Simulation summary

Task: estimate the PW91 result for the (100) surface of LiAlBr4 [Cmmm] (12.6 Å film).
Answer: electron affinity 5.62 eV

Task: estimate the PBE0@PBE result for the (10-10) surface of wurtzite AlSb [P63mc] (3.8 Å film).
Answer: electron affinity 2.70 eV
As measured, AlSb (zincblende, F-43m) has an electron affinity of 3.64 eV (300 K).